1. IrMo₂ (space group No. 187): r²SCAN (remark: without LO-TO splitting) top zone-centre optical mode 263 cm⁻¹